At the DFT (LDA) level, SnCu<sub>2</sub>Au (Amm2) (-1% biaxial strain in the (001) plane) shows a density of states within about 0.2 eV of the Fermi level of 0.284 states/eV per atom.
At the DFT (LDA) level, B2 AlCo (on the lattice of CoFe) shows a density of states within about 0.2 eV of the Fermi level of 0.389 states/eV per atom, a mean Fermi velocity of 3.075 10⁵ m/s and a largest spin moment on one atom of 0.000 μB.
According to DFT-PBE, InB<sub>3</sub>P<sub>4</sub> (R3m) has a density of states within about 0.2 eV of the Fermi level of 0.203 states/eV per atom.
According to DFT-PBE, corundum V<sub>2</sub>O<sub>3</sub> (remark: doubtful) has a density of states within about 0.2 eV of the Fermi level of 0.260 states/eV per atom and a spin polarisation near the Fermi level of 33.69 %.
At the DFT-PBEsol level, MnP-type PtGe (Pnma) (+1.6% biaxial strain in the (001) plane) shows a density of states within about 0.2 eV of the Fermi level of 0.237 states/eV per atom, an energy relative to the unstrained cell of 5.640 meV/atom and a mean in-plane stress, positive in tension of 3.622 GPa.
According to DFT-r2SCAN, AgCu3Ni2Sn2 (Amm2) (+1.5% biaxial strain in the (010) plane) has a density of states within about 0.2 eV of the Fermi level of 0.438 states/eV per atom.
According to r2SCAN+rVV10, Co<sub>2</sub>P<sub>2</sub>S<sub>3</sub>Se<sub>3</sub> (R3) has a density of states within about 0.2 eV of the Fermi level of 0.168 states/eV per atom.
At the DFT-PBE level, Mn<sub>2</sub>NCl (P3m1) (no spin) shows a density of states within about 0.2 eV of the Fermi level of 1.231 states/eV per atom, a mean Fermi velocity of 0.972 10⁵ m/s and an energy relative to the ferromagnetic start of 437.3 meV per Mn atom.
According to DFT-r2SCAN, PtTiSi<sub>2</sub> (P4/mmm) (on the lattice of TiNiSi2) has a density of states within about 0.2 eV of the Fermi level of 0.509 states/eV per atom and a mean Fermi velocity of 4.810 10⁵ m/s.
According to SCAN, Au<sub>5</sub>K (P6/mmm) has a density of states within about 0.2 eV of the Fermi level of 0.207 states/eV per atom.
According to PBE+D3(BJ), TiMoS3Se (P3m1) (remark: doubtful) has a density of states within about 0.2 eV of the Fermi level of 0.266 states/eV per atom.
At the DFT-PBE level, Ti4Ge3C (Pm) shows a density of states within about 0.2 eV of the Fermi level of 0.551 states/eV per atom.
At the DFT-PBE level, WMoN2 (P3m1) shows a density of states within about 0.2 eV of the Fermi level of 0.675 states/eV per atom, a shear modulus (Hill average) of 74.54 GPa, a Young's modulus (Hill average) of 205.3 GPa, an elastic constant C11 of 347.6 GPa, an elastic constant C12 of 189.8 GPa and an elastic constant C13 of 233.1 GPa.
According to DFT-PBE, RhTe (Fm-3m) has a density of states within about 0.2 eV of the Fermi level of 0.859 states/eV per atom and an energy relative to the P63/mmc structure of 249.1 meV/atom.
According to LAK, MgGe<sub>2</sub>TiTe<sub>5</sub> (P3m1) has a density of states within about 0.2 eV of the Fermi level of 0.318 states/eV per atom, a spin polarisation near the Fermi level of 54.46 % and a largest spin moment on one atom of 0.366 μB.
At the DFT (LDA) level, SnPt<sub>2</sub>YP (P4/nmm) shows a density of states within about 0.2 eV of the Fermi level of 0.424 states/eV per atom.
According to WC, Pd<sub>3</sub>CoGe<sub>2</sub> (Amm2) has a density of states within about 0.2 eV of the Fermi level of 0.907 states/eV per atom, a spin polarisation near the Fermi level of -50.99 % and a largest spin moment on one atom of 1.447 μB.
At the vdW-DF-cx level, WPbSe<sub>4</sub> (P2/m) shows a density of states within about 0.2 eV of the Fermi level of 0.359 states/eV per atom.
At the PW91 level, Al<sub>6</sub>WTi (P4/mmm) (-2.4% biaxial strain in the (001) plane, other dimensions held) shows a density of states within about 0.2 eV of the Fermi level of 0.302 states/eV per atom, an energy relative to the unstrained cell of 19.63 meV/atom and a mean in-plane stress, positive in tension of -8.818 GPa.
At the AM05 level, Cd<sub>4</sub>CuAs<sub>3</sub> (P-6m2) shows a density of states within about 0.2 eV of the Fermi level of 0.294 states/eV per atom.
According to DFT-PBE, AlIn<sub>3</sub>N<sub>3</sub>As (Pmmm) has a density of states within about 0.2 eV of the Fermi level of 0.174 states/eV per atom.
According to r2SCAN+SOC, Bi<sub>2</sub>PbAu<sub>2</sub> (Cmcm) (on the lattice of Au2PbSb2) has a density of states within about 0.2 eV of the Fermi level of 0.483 states/eV per atom.
At the DFT-PBE level, VMnLa<sub>2</sub>O<sub>6</sub> (P4/mmm) shows a density of states within about 0.2 eV of the Fermi level of 0.423 states/eV per atom, a spin polarisation near the Fermi level of 28.92 % and a largest spin moment on one atom of 2.867 μB.
According to LAK, MoReS2Se2 (Cm) (+1.6% biaxial strain in the (100) plane) has a density of states within about 0.2 eV of the Fermi level of 0.436 states/eV per atom.